First-principles data

At the r2SCAN+rVV10 level, a neutral N atom on Ge's site in Cl/Ge(110) (1.36 nm² surface cell) (remark: includes the strain of a crowded layer) shows a mean length of the N atom's bonds to the host (in the second atomic layer) of 2.08 Å, a mean length of the N atom's bonds to the host (in the third atomic layer) of 2.11 Å, a mean length of the N atom's bonds to the host (in the fourth atomic layer) of 2.12 Å, a mean length of the N atom's bonds to the host (in the sixth atomic layer) of 2.13 Å and a mean length of the N atom's bonds to the host (in the top atomic layer, without that site's Cl) of 1.91 Å.